| compound | symmetry | case | functional | remark | result | observed |
|---|---|---|---|---|---|---|
| Ag1 Hf1 Pt1 Zn1 | I-4m2 | - | r²SCAN+SOC | - | density of states within about 0.2 eV of the Fermi level 0.495 states/eV per atom; mean Fermi velocity 5.132 10⁵ m/s | - |
| Cs1 F6 K1 Zr1 | P312 | (10-10)-plane biaxial strain: -4.5%, cell clamped out of plane | PET-MAD-S 1.6 (machine-learned potential) | - | energy relative to the unstrained cell 11.64 meV/atom; mean in-plane stress, positive in tension -1.905 GPa | - |
| Al2 Co3 Mo3 | R32 | 12 GPa | hybrid DFT (HSE06) | - | density of states within about 0.2 eV of the Fermi level 0.600 states/eV per atom | - |
| F3 P1 | Ama2 | 1.5 GPa | PBEsol+D3(BJ) | - | lowest optical phonon at the zone centre (negative if imaginary) 83.51 cm⁻¹ | - |
| sphalerite ZnSe | - | - | DFT (r2SCAN) | - | mean lattice thermal conductivity at 300 K 19.63 W/(m K); mean lattice thermal conductivity at 300 K with a single isotope of each element 20.91 W/(m K) | thermal conductivity = 18 W/(m K) (polycrystal, CVD) |
| rock-salt HfC | Fm-3m | - | HISS+SOC | - | volume 12.4 Å³/atom | - |
| Sr2F2ClBr | P4mm | - | HLE16 | doubtful | hole mass (harmonic mean over directions) 2.980 m_e | - |
| Ag1 Al3 Li2 Te6 | P31m | - | DFT-PBEsol | - | hole mass (harmonic mean over directions) 0.360 m_e; shear modulus (Hill average) 14.60 GPa; Young's modulus (Hill average) 39.39 GPa; highest zone-centre vibration of the computed cell 350.9 cm⁻¹; energy of mixing from AgAlTe2 and LiAlTe2 in the P3m1 structure -2.816 meV/atom; Poisson's ratio (Hill average) 0.349 | - |